Computed values

At the HSE06+D3(BJ) level, C2 N2 Se1 (Cmce) (4 GPa) shows a theoretical smallest direct gap of 4.323 eV.
At the DFT (PBEsol) level, TiCr2NbO8 (C222) shows a net magnetic moment of 0.42 μB/atom.
At the DFT (PBEsol) level, Ag2 B1 Ga1 Se4 (I-4) shows a volume of 21.5 Å³/atom.
According to MACE-MPA-0 (machine-learned potential), Cr1 Mn3 Mo4 (P4/mmm) (ε_biax = +2% in the (001) plane) has an energy relative to the unstrained cell of 10.67 meV/atom and a mean in-plane stress, positive in tension of 6.178 GPa.
According to r²SCAN+D3(BJ), KInF3 (R3) has a theoretical band gap of 3.71 eV.
At the DFT (PBEsol) level, Al5 Au1 Mo1 Ta1 (Pmm2) shows an elastic Debye temperature of 445.9 K.
At the rVV10 level, C1 S2 (Pbcn) (0.5 GPa) shows a volume of 24.1 Å³/atom.
According to DFT (PBEsol), Ni3 Se2 (Cmcm) (at the lattice parameters of Ni3Te2) has a density of states within about 0.2 eV of the Fermi level of 1.057 states/eV per atom.
At the HISS level, C36H22Br3N10 (P-1) shows a net magnetic moment of 0.01 μB/atom.
According to MN15-L, Ca2 Sr1 Te3 (P-3m1) has an onset of strong absorption (10 per μm) of 2.893 eV, a reflectance at 589 nm of 21.38 %, a refractive index at 589 nm of 2.720, an extinction coefficient at 589 nm of 0.000, a refractive index at 193 nm of 1.970 and an extinction coefficient at 193 nm of 1.977.
At the PET-OMat-S (machine-learned potential) level, Co1 Ru1 W1 (P63/mmc) shows a volume of 13.3 Å³/atom.
At the hybrid DFT (HSE06) level, Ag4PbBi (F-43m) shows a bulk modulus of 68 GPa.
According to hybrid DFT (HSE06), La6 O12 U1 (R-3) (+1.5% biaxial strain parallel to (0001), zero out-of-plane strain) has a theoretical band gap of 3.75 eV.
According to SevenNet-0 (machine-learned potential), Mg4Zr4CuPd7 (Cm) has a volume of 18.2 Å³/atom.
According to MS2, Hf4 S6 Se4 Sn1 (P3m1) (0.5 GPa) has a theoretical band gap of 0.75 eV.
According to OFR2, PbZnSbF (P4/nmm) has a reflectance at 589 nm of 46.46 %, a refractive index at 589 nm of 4.780, an extinction coefficient at 589 nm of 1.518, a refractive index at 193 nm of 0.874 and an extinction coefficient at 193 nm of 1.884.